ZrCaSr₃O₆(101̄1) in R3̄c; r2SCAN; surface energy per unit area: 1.09 J m⁻²
RbIr2B2 in I4/mmm, (001) surface; r2SCAN+rVV10; surface energy per unit area: 0.53 J m⁻²
CuReO4 in P-43m, (221) surface; r2SCAN+U+rVV10; surface energy per unit area: 0.48 J m⁻²
YZrRh2 in Amm2, (211) surface; r2SCAN; surface energy per unit area: 1.46 J m⁻²